Calculations on Sr3MoO6 [P21/c] (+1% biaxial strain parallel to (100)) with r²SCAN (remark: doubtful) yield a direction-averaged hole mass mh (harmonic mean) of 4.099 mₑ.